the reaction NH3* + Br* → NH2* + HBr* on Al-terminated Al3Ti(110) was studied in rev-vdW-DF2 (remark: not checked against measurements), where its surface reaction energy ΔE, each adsorbate in its own cell equals 1.02 eV.

Within rev-vdW-DF2, the reaction Al(iPr-amd)(C2H5)* → Al(C2H5)* + iPr-amd* on Al-terminated θ-CuAl2(001) (iPr-amd: N,N'-diisopropylacetamidinate) (remark: this method puts whole depositions too far uphill) is found to have a surface reaction energy ΔE, each adsorbate in its own cell of 0.14 eV.